Gd$_2$Mn$_2$O$_7$ [#12] was studied in DFT (r2SCAN) (remark: doubtful: it includes the strain energy of another functional's geometry), where its ΔH$_f$ equals -2.6 eV atom⁻¹.
Within DFT (r2SCAN), CsTaAs$_2$O$_8$ [#12] is found to have a computed E$_{gap}$ of 3.6 eV.
Within DFT (r2SCAN), CdTi$_2$Mo [#123] is found to have a ΔH$_f$ of -0.1 eV atom⁻¹.
Within DFT (PBEsol), Li$_4$PtO$_4$ [#87] is found to have an electronic density of states near the Fermi level (within about 0.2 eV) of 0.802 states/eV per atom.